Simulation summary

With PBEsol, we obtain for Ag₂CuRh (P4mm) a longitudinal speed of sound in a polycrystal of 4.498 km/s, a transverse speed of sound in a polycrystal of 2.083 km/s and an elastic Debye temperature of 286.2 K. Calculations on AsNa₂Rb (Fm-3m) with SevenNet-l3i5 (machine-learned potential) yield a longitudinal speed of sound in a polycrystal of 3.174 km/s, a transverse speed of sound in a polycrystal of 1.481 km/s and an elastic Debye temperature of 164.5 K. With PBEsol, we obtain for MnIrGa (I4mm) (remark: not the ground state) a longitudinal speed of sound in a polycrystal of 5.235 km/s, a transverse speed of sound in a polycrystal of 2.778 km/s and an elastic Debye temperature of 393.7 K. With PBEsol, we obtain for K4CdAsP (R3m) a longitudinal speed of sound in a polycrystal of 3.370 km/s, a transverse speed of sound in a polycrystal of 1.836 km/s and an elastic Debye temperature of 184.1 K. With r2SCAN, we obtain for ordered ZnTe₀.₅Se₀.₅ (Cm) a longitudinal speed of sound in a polycrystal of 2.673 km/s, a transverse speed of sound in a polycrystal of 1.212 km/s and an elastic Debye temperature of 130.5 K. Calculations on Al₃Ba₂InSe₄Te₄ (Pm) with PBEsol yield a longitudinal speed of sound in a polycrystal of 2.994 km/s, a transverse speed of sound in a polycrystal of 1.665 km/s and an elastic Debye temperature of 173.9 K. Calculations on HfTa₂W₃ (Cmm2) with PBEsol yield a longitudinal speed of sound in a polycrystal of 4.346 km/s, a transverse speed of sound in a polycrystal of 2.143 km/s and an elastic Debye temperature of 278.5 K. When AsCu3Se4 (I-42m) is measured, the longitudinal speed of sound is 3.5 km/s (298 K, ultrasound) and the transverse speed of sound is 2.1 km/s (298 K, ultrasound). When AsCu3Se4 (sphalerite, F-43m) is measured, the Debye temperature is 169 K. With PET-OMat-S (machine-learned potential), we obtain for AsCu₃Se₄ (P-43m) a longitudinal speed of sound in a polycrystal of 3.979 km/s, a transverse speed of sound in a polycrystal of 1.751 km/s and an elastic Debye temperature of 209.6 K. With PET-OMat-S (machine-learned potential), we obtain for WZn₇ (Fm-3m) a longitudinal speed of sound in a polycrystal of 4.636 km/s, a transverse speed of sound in a polycrystal of 2.502 km/s and an elastic Debye temperature of 337.7 K. Calculations on Lu₃MgO (Pm-3m) with MACE-MPA-0 (machine-learned potential) yield a longitudinal speed of sound in a polycrystal of 3.866 km/s, a transverse speed of sound in a polycrystal of 2.067 km/s and an elastic Debye temperature of 247.3 K. With PBEsol, we obtain for ordered Ba₀.₅Sr₀.₂₅Ca₀.₂₅ (Cmmm) a longitudinal speed of sound in a polycrystal of 2.533 km/s, a transverse speed of sound in a polycrystal of 1.483 km/s and an elastic Debye temperature of 131.7 K. Calculations on IrNbSi (F-43m) with PET-MAD-S 1.6 (machine-learned potential) yield a longitudinal speed of sound in a polycrystal of 5.510 km/s, a transverse speed of sound in a polycrystal of 2.885 km/s and an elastic Debye temperature of 370.4 K. Calculations on Ba₂Br₃ClH₂ (Pm) with PBEsol yield a longitudinal speed of sound in a polycrystal of 3.181 km/s, a transverse speed of sound in a polycrystal of 1.565 km/s and an elastic Debye temperature of 175.0 K. With PBEsol, we obtain for GaAl4As5 (I-4m2) a longitudinal speed of sound in a polycrystal of 5.584 km/s, a transverse speed of sound in a polycrystal of 3.165 km/s and an elastic Debye temperature of 369.4 K. With PBEsol, we obtain for CuAuSb4 (Fdd2) a longitudinal speed of sound in a polycrystal of 3.545 km/s, a transverse speed of sound in a polycrystal of 1.548 km/s and an elastic Debye temperature of 180.1 K. With PBEsol, we obtain for BaIrRh (Imma) a longitudinal speed of sound in a polycrystal of 3.890 km/s, a transverse speed of sound in a polycrystal of 1.800 km/s and an elastic Debye temperature of 223.9 K.